w-GaN with 16.7% Sc on the cation sublattice, ordered as complete columns parallel to c (stress-free, Ga40Sc8N48 cell) was studied in r2SCAN+rVV10, where its mean Bader charge of Ga equals 1.66 e, its mean Bader charge of Sc equals 1.90 e and its mean Bader charge of N equals -1.70 e.

Within optB88-vdW//rev-vdW-DF2, the reaction Ru(EtCp)(dmpd)* → Ru(dmpd)* + (EtCp)* on Ru(0001) precovered with 5.0 O per nm² (1.59 nm² cell, dmpd: 2,4-dimethylpentadienyl) (remark: the same calculation in rev-vdW-DF2 missed its lab check on clean surfaces' barriers; the saddle is mainly another motion than the bond's breaking) is found to have an activation barrier from the adsorbed reactant of 1.93 eV and an energy of the transition state relative to the gas-phase reactant of 0.19 eV.

Within r²SCAN, interstitial H in amorphous InGaZnO4 (cooled at 270 K/ps) (charge +1, as a hydroxyl whose O is bonded to Zn at 2.04 Å, In at 2.22 Å, with the next O 2.1 Å from H) (remark: a learned potential made the glass; this method's wavenumbers just missed their lab check) is found to have a harmonic O-H stretch wavenumber of 3621 cm-1, a O-H bond length of 0.972 Å and a Bader charge of H of 0.57 e.

Pentakis(dimethylamido)tantalum adsorbed on amorphous Al2O3 with 7.2 OH/nm² (1.11 nm² cell) was studied in r2SCAN+rVV10 (remark: not checked against measurements; crowded by its periodic images; includes a rearrangement of the surface; one patch of a glass that a learned potential made; the slab has a lower form), where its molecular adsorption energy (negative if bound) equals -1.66 eV.

Within r2SCAN+rVV10, the band of the antisymmetric C-H stretch of CH3 bonded to Si (18 modes per cell) on Si(111), with one CH3 on each top Si atom (1.2 nm² cell) is found to have a mean length of the stretching bonds of 1.093 Å and a Cartesian force constant between the bond's two atoms (along the bond) of 30.3 eV/Å².

atomic I adsorbate on the RuAl(100) surface with Al termination was studied in RPBE//rev-vdW-DF2 (remark: the same calculation in rev-vdW-DF2 missed its lab check on binding energies), where its harmonic free energy of adsorption at 10 Pa (200 °C) equals -1.78 eV, its harmonic free energy of adsorption at 10 Pa (300 °C) equals -1.57 eV and its harmonic free energy of adsorption at 10 Pa (400 °C) equals -1.37 eV.

Within r2SCAN-D4//ωB97X-D3(BJ), gaseous SiMe2I2 (name: diiododimethylsilane) (remark: not checked against measurements) is found to have a vertical ionization energy of 8.83 eV, an adiabatic ionization energy (the cation is rearranged) of 8.64 eV, an adiabatic electron affinity of 0.93 eV and an anion vertical detachment energy of 2.23 eV.

Within HSE06 + Boltzmann transport with a constant mean free path, fcc Ca [Fm-3m] (r2SCAN structure) (remark: not checked against measurements) is found to have a transverse orbital magnetoresistance Δρ/ρ (averaged over three axes, with field times mean free path at 100 T nm) of 1.5 %, a transverse orbital magnetoresistance Δρ/ρ (averaged over three axes, with field times mean free path at 1000 T nm) of 42 %, a longitudinal orbital magnetoresistance Δρ/ρ (averaged over three axes, with field times mean free path at 100 T nm) of 1.3 % and a longitudinal orbital magnetoresistance Δρ/ρ (averaged over three axes, with field times mean free path at 1000 T nm) of 33 %.

Within r2SCAN+rVV10//rev-vdW-DF2, the reaction Ti(NH2)F3* → Ti(NH2)F2* + F* on N/Ti-terminated TiN(100) (remark: this method puts whole depositions too far uphill) is found to have a reaction energy (each species adsorbed separately) of 1.29 eV.

An O atom (neighbours Ga at 1.79 Å (which has 4 O), Ga at 2.00 Å (5 O), In at 2.13 Å (5 O); 2.48 Å from the defect) at interstitial H (charge -1; as H on metal; nearest metals Ga at 1.8 Å, In at 2.0 Å, Ga at 2.8 Å, Ga at 3.0 Å and Ga at 3.2 Å) in amorphous multicomponent oxide with In, Ga and Zn cations in a mole ratio of 2:3:1 was studied in r²SCAN (remark: such values missed their lab check; a learned potential made the glass; usually not the lowest form at this charge; the sign means little, as η is near 1), where its quadrupole coupling C_Q of ¹⁷O equals -3.97 MHz and its field-gradient asymmetry η equals 0.98.

gaseous SbH3 (name: antimony trihydride) was studied in ωB97M-V without VV10//ωB97X-D3(BJ) (remark: not checked against measurements), where its mean static electronic polarizability equals 6.85 Å³.

An O atom (neighbours Zn at 1.90 Å (which has 4 O), Zn at 1.92 Å (4 O), Zn at 2.14 Å (4 O), In at 2.15 Å (5 O)) in amorphous In-Ga-Zn oxide (In:Ga:Zn = 1:3:6) (defect-free, quenched sample 4, 1 eV broadening, energy scale calibrated to ZnO's measured peak) was studied in LAK with a full core hole on r2SCAN geometries (remark: such values missed their lab check; a learned potential made the glass), where its onset of the O K-edge absorption (where the cross-section reaches 0.25 Mb) equals 532.12 eV, its centroid of the O K-edge absorption (over 528 to 548 eV) equals 538.39 eV, its peak energy of the O K-edge absorption (1st of 4 peaks) equals 533.7 eV, its peak energy of the O K-edge absorption (2nd of 4 peaks) equals 536.5 eV, its peak energy of the O K-edge absorption (3rd of 4 peaks) equals 543.2 eV and its peak energy of the O K-edge absorption (4th of 4 peaks) equals 545.8 eV.

the reaction H2* + F* → HF* + H* on Si/Ti-terminated C54-TiSi2(131) (axes a < b < c) was studied in rev-vdW-DF2, where its H-H distance in the transition state (breaking bond) equals 1.53 Å, its H-F distance in the transition state (forming bond) equals 1.02 Å, its magnitude of the transition state's imaginary frequency (rigid slab) equals 396 cm-1, its net Bader charge on the adsorbate in the transition state equals -0.64 e and its zero-point correction to the forward barrier equals -0.03 eV.

The band of the antisymmetric C-H stretch of CH3 bonded to N (the lower in wavenumber of 2 such; one mode per cell) at the reacting site after the step N-H* + Hf(NEtMe)4 → N-Hf(NEtMe)3* + HNEtMe on AlN(10-10) slab with a single H adsorbed on every top-layer N and a single NH2 on every top-layer Al (0.9 nm² cell) was studied in r2SCAN+rVV10 (remark: noisy force constants; the product may have lower forms), where its Cartesian force constant between the bond's two atoms (along the bond) equals 26.7 eV/Å².

Within PBEsol + Boltzmann transport with a constant mean free path, LaCoGe3 [I4mm] (r2SCAN structure) (remark: the same calculation in r2SCAN missed its lab check) is found to have an ordinary weak-field Hall coefficient at 295 K (negative if electron-like) (field along a) of 0.879 ×10⁻¹⁰ m³/C, an ordinary weak-field Hall coefficient at 295 K (negative if electron-like) (field along c) of 2.15 ×10⁻¹⁰ m³/C and an ordinary weak-field Hall coefficient at 295 K (negative if electron-like) (averaged over directions) of 1.30 ×10⁻¹⁰ m³/C.

dissociative electron capture by gaseous MoOBr3 to give MoBr3 + O⁻ was studied in r2SCAN-D4//ωB97X-D3(BJ) (remark: not checked against measurements), where its thermochemical threshold energy at 0 K equals 4.85 eV.